GW (G₀W₀@r2SCAN) predicts that a 2D form of boron monoselenide (Fmm2, No. 42) (2-layer-thick film) (remark: doubtful: the result may owe much to the strain of another method's geometry) has a calculated bandgap energy of 3.7 eV.

DFT-HSE06 gives a (100)-oriented La2ReO5 surface (I4/m, No. 87) (8.9 Å thick) a calculated bandgap energy of 1.8 eV.

HSE12s gives the (010) surface of Zr2ZnAl (Amm2) (6.7 Å film) a calculated bandgap energy of 0.0 eV.

DFT-HSE06 gives the (010) surface of La2ZnPtO6 (P21/c) (8.6 Å film) a calculated bandgap energy of 1.8 eV.

BEEF-vdW predicts that a (001)-oriented AuCu3Al2 surface (I41/amd, No. 141) (5.7 Å thick) has a calculated bandgap energy of 0.0 eV.

DFT-HSE06 gives a (001)-oriented ZrCo4P2 surface (P42/mnm, No. 136) (8.7 Å thick) a calculated bandgap energy of 0.0 eV.

GW (G₀W₀@PBE) predicts that Ca3PClIBr (Pmmm, No. 47) has a calculated bandgap energy of 3.1 eV.

DFT-HSE06 predicts that a (010)-oriented SnTaNbO6 surface (Cm, No. 8) (3.8 Å thick) has a calculated bandgap energy of 4.2 eV.

r2SCAN+rVV10 gives a (100)-oriented TaMo2Si6 surface (C2/m, No. 12) (17.8 Å thick) a calculated bandgap energy of 0.0 eV.

DFT-PBEsol predicts that the (100) surface of Zr6MoRh (I4/mmm) (4.6 Å film) has a calculated bandgap energy of 0.0 eV.

DFT-HSE06 predicts that VAu5 (P2/m, No. 10) has a calculated bandgap energy of 0.0 eV.

r2SCANh predicts that BaSrMg4Ti4O14 (Cm) has a calculated bandgap energy of 2.2 eV.

DFT-HSE06 predicts that the (100) surface of BaAuIn2Ge (I4mm) (9.3 Å film) has a calculated bandgap energy of 0.0 eV.

DFT-PBEsol predicts that ordered WAl0.5In0.5O4 (C2/c, No. 15) has a calculated bandgap energy of 0.0 eV.

HSEsol predicts that a 2D form of PtTeSe4 (P-1, No. 2) (2-layer-thick film) has a calculated bandgap energy of 0.8 eV.

r2SCAN+D3(BJ) predicts that a (001)-oriented aragonite calcium carbonate surface (15.9 Å thick) has a calculated bandgap energy of 4.8 eV.